DFT results

crystal & case & method & remark & result \\
\hline
V_As near the interface of coherently strained In$_{0.5}$Ga$_{0.5}$As on InP(001) & d$_{int}$ = 9.6 Å in In$_{0.5}$Ga$_{0.5}$As (interface #2), 1NN shell: 2 Ga, 2 In & hybrid DFT (HSE06) & one site in one model; this method missed its lab check & isotropic In-115 hyperfine coupling constant of the atom with the largest spin density, charge state +2 411.1 MHz \\
interstitial Ga near a-SiO$_2$ on a-InGaZnO$_4$, model 2 & 0.5 Å into the amorphous InGaZnO4 from interface 2, bonded to 5 O at charge +3, bonded to 1 In + 3 O at charge +1 & hybrid DFT (HSE06) & one site in one model; the defect moves or rebonds away from this site; this method missed its lab check & isotropic In-115 hyperfine coupling constant of the atom with the largest spin density, charge state +2 9890.6 MHz \\
an As vacancy near the interface of Al2O3 on In-terminated InAs(001) & 8.2 Å into the InAs from interface 2, the lower cation-terminated (001) face of InAs against Al2O3, at a site bonded to 4 In & hybrid DFT (HSE06) & one site in one model; a charge may be bound only by the small cell; this method missed its lab check & isotropic In-115 hyperfine coupling constant of the atom with the largest spin density, charge state -2 2659.6 MHz \\
near-interface V_P at the HfO$_2$/InP(001) interface, In-terminated & interface 1 (HfO$_2$ on the upper cation-terminated (001) face of InP), 8.0 Å into InP, bonded to 4 In & hybrid DFT (HSE06) & one site in one model; this method missed its lab check & isotropic In-115 hyperfine coupling constant of the atom with the largest spin density, charge state +2 1120.5 MHz \\